First-principles data

1. the reaction Al(C2H5)I2* → Al(C2H5)I* + I* on Al-terminated γ-TiAl(110): harmonic transition-state theory on RPBE//rev-vdW-DF2 log10 k<sub>f</sub>(200 °C) in s⁻¹ 11.8, log10 k<sub>f</sub>(300 °C) in s⁻¹ 11.8, log10 k<sub>f</sub>(400 °C) in s⁻¹ 11.9, base-10 logarithm of the per-site reverse rate constant in s⁻¹ at 300 °C and unit coverages 11.0, log10 of the probability of reaction per surface impingement from the gas at 300 °C 0.0
2. Ir(111): CCH<sub>2</sub>CH<sub>2</sub>C* → 2 CH<sub>2</sub>C*: harmonic transition-state theory on r2SCAN+rVV10//rev-vdW-DF2 (remark: the same calculation in rev-vdW-DF2 missed its lab check on barriers) log10 k<sub>f</sub>(200 °C) in s⁻¹ -2.4, log10 k<sub>f</sub>(300 °C) in s⁻¹ 0.6, log10 k<sub>f</sub>(400 °C) in s⁻¹ 2.6, base-10 logarithm of the per-site reverse rate constant in s⁻¹ at 300 °C and unit coverages -0.9
3. reaction TiBr4* + Si* → TiBr3* + SiBr* on Si/Ti-terminated C54-TiSi2(131) (axes a < b < c): harmonic transition-state theory on RPBE//rev-vdW-DF2 common logarithm of the rate constant of the forward reaction in s⁻¹ per site, at 200 °C and unit coverages 1.4, common logarithm of the rate constant of the forward reaction in s⁻¹ per site, at 300 °C and unit coverages 3.4, common logarithm of the rate constant of the forward reaction in s⁻¹ per site, at 400 °C and unit coverages 4.8, base-10 logarithm of the per-site reverse rate constant in s⁻¹ at 300 °C and unit coverages 4.5
4. the reaction Ta(HI)(NH)I2* → Ta(NH)I2* + HI* on N-terminated ε-TaN(10-11): harmonic transition-state theory on RPBE//rev-vdW-DF2 (remark: only an estimate, as no saddle converged) log10 k<sub>f</sub>(200 °C) in s⁻¹ 13.0, log10 k<sub>f</sub>(300 °C) in s⁻¹ 13.1, log10 k<sub>f</sub>(400 °C) in s⁻¹ 13.1, base-10 logarithm of the per-site reverse rate constant in s⁻¹ at 300 °C and unit coverages 3.1
5. surface step H<sub>2</sub>* + Cl* → HCl* + H* over Si-terminated CoSi<sub>2</sub>(111): harmonic transition-state theory on optB88-vdW//rev-vdW-DF2 (remark: the same calculation in rev-vdW-DF2 missed its lab check on barriers) common logarithm of the rate constant of the forward reaction in s⁻¹ per site, at 200 °C and unit coverages -1.8, common logarithm of the rate constant of the forward reaction in s⁻¹ per site, at 300 °C and unit coverages 0.1, common logarithm of the rate constant of the forward reaction in s⁻¹ per site, at 400 °C and unit coverages 1.5, base-10 logarithm of the per-site reverse rate constant in s⁻¹ at 300 °C and unit coverages 6.2
6. surface reaction C<sub>2</sub>H<sub>2</sub>_ads → CHC_ads + H_ads on Ti<sub>5</sub>Si<sub>3</sub>(0001), Si/Ti termination: harmonic transition-state theory on rev-vdW-DF2 (remark: this method missed its lab check on barriers; the program warned about an electronic state; the barrier may be too low, as DFT didn't follow the whole path) log10 k<sub>f</sub>(200 °C) in s⁻¹ 3.1, log10 k<sub>f</sub>(300 °C) in s⁻¹ 4.8, log10 k<sub>f</sub>(400 °C) in s⁻¹ 6.1, base-10 logarithm of the per-site reverse rate constant in s⁻¹ at 300 °C and unit coverages -1.2, log10 of the probability of reaction per surface impingement from the gas at 300 °C 0.0
7. SiI<sub>3</sub>N(C(CH<sub>3</sub>)(NCH(CH<sub>3</sub>)<sub>2</sub>))(CH(CH<sub>3</sub>)<sub>2</sub>)* decomposition to SiI<sub>3</sub>* and iPr-amd* on NiSi(111) with Ni/Si termination, iPr-amd: N,N'-diisopropylacetamidinate: harmonic transition-state theory on r2SCAN+rVV10//rev-vdW-DF2 (remark: the same calculation in rev-vdW-DF2 missed its lab check on barriers; a lower, chelated state may have been missed; only an estimate, as no saddle converged) log10 k<sub>f</sub>(200 °C) in s⁻¹ 12.3, log10 k<sub>f</sub>(300 °C) in s⁻¹ 12.4, log10 k<sub>f</sub>(400 °C) in s⁻¹ 12.5
8. Ni(PF<sub>3</sub>)* dissociation to Ni* + PF<sub>3</sub>* over Al/Ni-terminated NiAl(110): harmonic transition-state theory on rev-vdW-DF2 (remark: this method missed its lab check on barriers; an earlier saddle may be higher; the saddle is mainly another motion than the bond's breaking) log10 k<sub>f</sub>(200 °C) in s⁻¹ 3.9, log10 k<sub>f</sub>(300 °C) in s⁻¹ 5.3, log10 k<sub>f</sub>(400 °C) in s⁻¹ 6.4, base-10 logarithm of the per-site reverse rate constant in s⁻¹ at 300 °C and unit coverages 8.8
9. the reaction SiHI* → SiI* + H* on Si-terminated Mo5Si3(110): harmonic transition-state theory on r2SCAN+rVV10//rev-vdW-DF2 (remark: the same calculation in rev-vdW-DF2 missed its lab check on barriers) log10 k<sub>f</sub>(200 °C) in s⁻¹ 8.3, log10 k<sub>f</sub>(300 °C) in s⁻¹ 9.1, log10 k<sub>f</sub>(400 °C) in s⁻¹ 9.6, base-10 logarithm of the per-site reverse rate constant in s⁻¹ at 300 °C and unit coverages 6.4
10. reaction Ru(C6H6)(chd)* → Ru(C6H6)* + chd* on Ru(0001) precovered with 7.5 H per nm², 1.59 nm² cell, chd: 1,3-cyclohexadiene: harmonic transition-state theory on r2SCAN+rVV10//rev-vdW-DF2 (remark: the same calculation in rev-vdW-DF2 missed its lab check on clean surfaces' barriers; only an estimate, as no saddle converged; may be too fast, as any rise to the separated fragments isn't counted) log10 k<sub>f</sub>(200 °C) in s⁻¹ -24.2, log10 k<sub>f</sub>(300 °C) in s⁻¹ -17.6, log10 k<sub>f</sub>(400 °C) in s⁻¹ -12.9, log10 of the probability of reaction per impinging gas molecule at 300 °C, provided the layer does not block it -17.9
11. SiH<sub>3</sub>I(ads) → SiH<sub>3</sub>(ads) + I(ads) on Si-terminated TaSi<sub>2</sub>(10-12): harmonic transition-state theory on RPBE//rev-vdW-DF2 (remark: it probably has a faster way to split; the saddle is mainly another motion than the bond's breaking; the reactant is unbound in this method, so this means little) log10 k<sub>f</sub>(200 °C) in s⁻¹ 9.8, log10 k<sub>f</sub>(300 °C) in s⁻¹ 10.1, log10 k<sub>f</sub>(400 °C) in s⁻¹ 10.4
12. reaction Mo(Cp)* + O* → Mo* + cyclo[CH(O)CHCHCHCH]* on Mo(111): harmonic transition-state theory on RPBE//rev-vdW-DF2 (remark: a lower path, on which other bonds change too, may exist; only an estimate, as no saddle converged) common logarithm of the rate constant of the forward reaction in s⁻¹ per site, at 200 °C and unit coverages -24.4, common logarithm of the rate constant of the forward reaction in s⁻¹ per site, at 300 °C and unit coverages -17.9, common logarithm of the rate constant of the forward reaction in s⁻¹ per site, at 400 °C and unit coverages -13.3, base-10 logarithm of the per-site reverse rate constant in s⁻¹ at 300 °C and unit coverages 1.4
13. CHCCHCC(a) → CHCC(a) + CHC(a), CoAl(110), Al/Co termination: harmonic transition-state theory on r2SCAN+rVV10//rev-vdW-DF2 (remark: the same calculation in rev-vdW-DF2 missed its lab check on barriers; the slab's lower magnetic state isn't used) log10 k<sub>f</sub>(200 °C) in s⁻¹ -4.0, log10 k<sub>f</sub>(300 °C) in s⁻¹ -1.0, log10 k<sub>f</sub>(400 °C) in s⁻¹ 1.2, base-10 logarithm of the per-site reverse rate constant in s⁻¹ at 300 °C and unit coverages 5.7
14. surface reaction C<sub>2</sub>H<sub>2</sub>_ads → CHC_ads + H_ads on IrAl(110), Al/Ir termination: harmonic transition-state theory on RPBE//rev-vdW-DF2 log10 k<sub>f</sub>(200 °C) in s⁻¹ -2.6, log10 k<sub>f</sub>(300 °C) in s⁻¹ 0.3, log10 k<sub>f</sub>(400 °C) in s⁻¹ 2.4, base-10 logarithm of the per-site reverse rate constant in s⁻¹ at 300 °C and unit coverages 3.4, log10 of the probability of reaction per surface impingement from the gas at 300 °C -0.1
15. reaction H2* → 2 H* on Si-terminated HfSi(210) (axes b < c < a): harmonic transition-state theory on optB88-vdW//rev-vdW-DF2 (remark: the same calculation in rev-vdW-DF2 missed its lab check on barriers) log10 k<sub>f</sub>(200 °C) in s⁻¹ 7.1, log10 k<sub>f</sub>(300 °C) in s⁻¹ 8.0, log10 k<sub>f</sub>(400 °C) in s⁻¹ 8.7, base-10 logarithm of the per-site reverse rate constant in s⁻¹ at 300 °C and unit coverages 7.8, log10 of the probability of reaction per surface impingement from the gas at 300 °C -3.7
16. Langmuir–Hinshelwood step CuI(ad) + Al(N(CH<sub>3</sub>)<sub>2</sub>)2(ad) → Cu(ad) + Al(N(CH<sub>3</sub>)<sub>2</sub>)2I(ad) on Al-terminated θ-CuAl<sub>2</sub>(001): harmonic transition-state theory on RPBE//rev-vdW-DF2 common logarithm of the rate constant of the forward reaction in s⁻¹ per site, at 200 °C and unit coverages 4.6, common logarithm of the rate constant of the forward reaction in s⁻¹ per site, at 300 °C and unit coverages 5.8, common logarithm of the rate constant of the forward reaction in s⁻¹ per site, at 400 °C and unit coverages 6.7
17. RhH(CO)<sub>4</sub>* + O* -> RhH(CO)<sub>3</sub>* + CO<sub>2</sub>* on Rh (111): harmonic transition-state theory on r2SCAN+rVV10//rev-vdW-DF2 (remark: the same calculation in rev-vdW-DF2 missed its lab check on barriers; a bond is so stretched that an adsorbate may be little more than its pieces; the barrier may be far too high, as the path may not begin at the reactant's lowest pose; only an estimate, as no saddle converged; the slab's lower magnetic state isn't used) common logarithm of the rate constant of the forward reaction in s⁻¹ per site, at 200 °C and unit coverages -3.3, common logarithm of the rate constant of the forward reaction in s⁻¹ per site, at 300 °C and unit coverages -0.4, common logarithm of the rate constant of the forward reaction in s⁻¹ per site, at 400 °C and unit coverages 1.6
18. the reaction CH2OH* → HCHO* + H* on Mo/Si-terminated tetragonal MoSi2(110): harmonic transition-state theory on r2SCAN+rVV10//rev-vdW-DF2 (remark: the same calculation in rev-vdW-DF2 missed its lab check on barriers) log10 k<sub>f</sub>(200 °C) in s⁻¹ 7.2, log10 k<sub>f</sub>(300 °C) in s⁻¹ 8.2, log10 k<sub>f</sub>(400 °C) in s⁻¹ 8.9, base-10 logarithm of the per-site reverse rate constant in s⁻¹ at 300 °C and unit coverages -1.5
19. *Ti(NH)F<sub>4</sub> + *H → *Ti(NH)F<sub>3</sub> + *HF on the mixed N/Ti-terminated TiN(100) surface: harmonic transition-state theory on r2SCAN+rVV10//rev-vdW-DF2 (remark: the same calculation in rev-vdW-DF2 missed its lab check on barriers; a reactant or product has no intact minimum) common logarithm of the rate constant of the forward reaction in s⁻¹ per site, at 200 °C and unit coverages -6.0, common logarithm of the rate constant of the forward reaction in s⁻¹ per site, at 300 °C and unit coverages -2.6, common logarithm of the rate constant of the forward reaction in s⁻¹ per site, at 400 °C and unit coverages -0.3
20. the reaction CH2OH* → HCHO* + H* on Al/Sc-terminated Al3Sc(111): harmonic transition-state theory on optB88-vdW//rev-vdW-DF2 (remark: the same calculation in rev-vdW-DF2 missed its lab check on barriers) log10 k<sub>f</sub>(200 °C) in s⁻¹ 8.0, log10 k<sub>f</sub>(300 °C) in s⁻¹ 8.8, log10 k<sub>f</sub>(400 °C) in s⁻¹ 9.4, base-10 logarithm of the per-site reverse rate constant in s⁻¹ at 300 °C and unit coverages -2.3
21. breakdown of CH<sub>3</sub>C(C)(CH<sub>2</sub>)NH<sub>2</sub> already adsorbed on cobalt (0001) into CH<sub>3</sub>C(C)NH<sub>2</sub>* and CH<sub>2</sub>*: harmonic transition-state theory on optB88-vdW//rev-vdW-DF2 (remark: the same calculation in rev-vdW-DF2 missed its lab check on barriers) log10 k<sub>f</sub>(200 °C) in s⁻¹ 8.9, log10 k<sub>f</sub>(300 °C) in s⁻¹ 9.6, log10 k<sub>f</sub>(400 °C) in s⁻¹ 10.1, base-10 logarithm of the per-site reverse rate constant in s⁻¹ at 300 °C and unit coverages 6.8
22. the reaction CH2* + O* → CH* + OH* on Ni(111): harmonic transition-state theory on r2SCAN+rVV10//rev-vdW-DF2 (remark: the same calculation in rev-vdW-DF2 missed its lab check on barriers) common logarithm of the rate constant of the forward reaction in s⁻¹ per site, at 200 °C and unit coverages 1.7, common logarithm of the rate constant of the forward reaction in s⁻¹ per site, at 300 °C and unit coverages 3.7, common logarithm of the rate constant of the forward reaction in s⁻¹ per site, at 400 °C and unit coverages 5.2, base-10 logarithm of the per-site reverse rate constant in s⁻¹ at 300 °C and unit coverages 1.7
23. reaction SiH3I* → SiH3* + I* on Si-terminated ZrSi2(021) (axes c < a < b): harmonic transition-state theory on r2SCAN+rVV10//rev-vdW-DF2 (remark: the same calculation in rev-vdW-DF2 missed its lab check on barriers) log10 k<sub>f</sub>(200 °C) in s⁻¹ 12.0, log10 k<sub>f</sub>(300 °C) in s⁻¹ 12.0, log10 k<sub>f</sub>(400 °C) in s⁻¹ 12.1, base-10 logarithm of the per-site reverse rate constant in s⁻¹ at 300 °C and unit coverages -5.1, log10 of the probability of reaction per surface impingement from the gas at 300 °C -0.2
24. Nb(CH<sub>3</sub>)Cl(ads) → Nb(CH<sub>3</sub>)(ads) + Cl(ads) on Si-terminated NbSi<sub>2</sub>(10-12): harmonic transition-state theory on optB88-vdW//rev-vdW-DF2 (remark: the same calculation in rev-vdW-DF2 missed its lab check on barriers) log10 k<sub>f</sub>(200 °C) in s⁻¹ 6.3, log10 k<sub>f</sub>(300 °C) in s⁻¹ 7.6, log10 k<sub>f</sub>(400 °C) in s⁻¹ 8.6, base-10 logarithm of the per-site reverse rate constant in s⁻¹ at 300 °C and unit coverages 9.2
25. the reaction Al(CH2CHCH2)Cl* → Al(CH2CHCH2)* + Cl* on Al/Rh-terminated RhAl(110): harmonic transition-state theory on rev-vdW-DF2 (remark: this method missed its lab check on barriers) log10 k<sub>f</sub>(200 °C) in s⁻¹ 7.3, log10 k<sub>f</sub>(300 °C) in s⁻¹ 8.3, log10 k<sub>f</sub>(400 °C) in s⁻¹ 9.1, base-10 logarithm of the per-site reverse rate constant in s⁻¹ at 300 °C and unit coverages 11.9
26. CH<sub>2</sub>NC* ⟶ CHNC* + H* at the Ni-terminated (100) facet of δ-phase Ni<sub>2</sub>Si (lattice constants b < a < c): harmonic transition-state theory on rev-vdW-DF2 (remark: this method missed its lab check on barriers) log10 k<sub>f</sub>(200 °C) in s⁻¹ 6.0, log10 k<sub>f</sub>(300 °C) in s⁻¹ 7.2, log10 k<sub>f</sub>(400 °C) in s⁻¹ 8.0, base-10 logarithm of the per-site reverse rate constant in s⁻¹ at 300 °C and unit coverages 10.4
27. Ta(CH<sub>3</sub>O)<sub>2</sub>(ads) → Ta(CH<sub>3</sub>O)(ads) + CH<sub>3</sub>O(ads) on Al<sub>3</sub>Ta(110) with Al termination: harmonic transition-state theory on optB88-vdW//rev-vdW-DF2 (remark: the same calculation in rev-vdW-DF2 missed its lab check on barriers; the saddle has no imaginary mode on a rigid slab; an earlier saddle may be higher) log10 k<sub>f</sub>(200 °C) in s⁻¹ 5.9, log10 k<sub>f</sub>(300 °C) in s⁻¹ 7.1, log10 k<sub>f</sub>(400 °C) in s⁻¹ 7.9, base-10 logarithm of the per-site reverse rate constant in s⁻¹ at 300 °C and unit coverages 8.6
28. Langmuir–Hinshelwood step Ti(CH3CH(CH2)CH3)I3(ad) + H(ad) → TiI3(ad) + CH3CH(CH3)CH3(ad) on Al3Ti(110) with Al termination: harmonic transition-state theory on RPBE//rev-vdW-DF2 (remark: the path may rise further; only an estimate, as no saddle converged) common logarithm of the rate constant of the forward reaction in s⁻¹ per site, at 200 °C and unit coverages 8.0, common logarithm of the rate constant of the forward reaction in s⁻¹ per site, at 300 °C and unit coverages 8.9, common logarithm of the rate constant of the forward reaction in s⁻¹ per site, at 400 °C and unit coverages 9.6, base-10 logarithm of the per-site reverse rate constant in s⁻¹ at 300 °C and unit coverages -2.8
29. the reaction Mo(NH2)I3* → MoI3* + NH2* on Mo/N-terminated β-Mo2N(001): harmonic transition-state theory on r2SCAN+rVV10//rev-vdW-DF2 (remark: the same calculation in rev-vdW-DF2 missed its lab check on barriers; the program warned about an electronic state; close to its periodic image, so may depend on the cell's size; further bonds break past the saddle) log10 k<sub>f</sub>(200 °C) in s⁻¹ 0.1, log10 k<sub>f</sub>(300 °C) in s⁻¹ 2.4, log10 k<sub>f</sub>(400 °C) in s⁻¹ 4.0
30. elementary step SiI<sub>3</sub>N(CH<sub>3</sub>)<sub>2</sub>(ad) → N(CH<sub>3</sub>)<sub>2</sub>(ad) + SiI<sub>3</sub>(ad) on TiSi(210) terminated by Si atoms (axis order b < c < a): harmonic transition-state theory on RPBE//rev-vdW-DF2 (remark: only an estimate, as no saddle converged; further bonds break past the saddle) log10 k<sub>f</sub>(200 °C) in s⁻¹ 1.0, log10 k<sub>f</sub>(300 °C) in s⁻¹ 3.0, log10 k<sub>f</sub>(400 °C) in s⁻¹ 4.4, log10 of the probability of reaction per surface impingement from the gas at 300 °C -16.7
31. reaction Rh(acac)(CO)2* + H* → Rh(CO)2* + Hacac* on Si-terminated MnP-type RhSi(011) (axes b < a < c), Hacac: acetylacetone (enol), acac: acetylacetonate: harmonic transition-state theory on rev-vdW-DF2 (remark: this method missed its lab check on barriers; only an estimate, as no saddle converged) common logarithm of the rate constant of the forward reaction in s⁻¹ per site, at 200 °C and unit coverages 6.6, common logarithm of the rate constant of the forward reaction in s⁻¹ per site, at 300 °C and unit coverages 7.8, common logarithm of the rate constant of the forward reaction in s⁻¹ per site, at 400 °C and unit coverages 8.7, base-10 logarithm of the per-site reverse rate constant in s⁻¹ at 300 °C and unit coverages 5.0
32. the reaction cyclo[C(CHCH)CHCHCHCH]* → cyclo[C(CHC)CHCHCHCH]* + H* on Al-terminated RuAl(100): harmonic transition-state theory on r2SCAN+rVV10//rev-vdW-DF2 (remark: the same calculation in rev-vdW-DF2 missed its lab check on barriers) log10 k<sub>f</sub>(200 °C) in s⁻¹ 3.0, log10 k<sub>f</sub>(300 °C) in s⁻¹ 4.7, log10 k<sub>f</sub>(400 °C) in s⁻¹ 5.9, base-10 logarithm of the per-site reverse rate constant in s⁻¹ at 300 °C and unit coverages 11.2